Crystal	Space group	Case	Theory	Remark	Result
MoWO₆	Pmma, No. 51	ordered, space group Pmma, 67% unlike pairs	PBEsol	-	V/N 13.9 Å^3/atom
WSSe	-	nanosheet	PBE	doubtful	valence band maximum below the vacuum level 4.97 eV
NiPtGeSi	Pmn2₁, No. 31	+1% [010] uniaxial strain	PBE	-	V/N 14.7 Å^3/atom
Sr₂BrI₃	P3m1, No. 156	-	BLYP+D3	-	computed minimum direct band gap 4.168 eV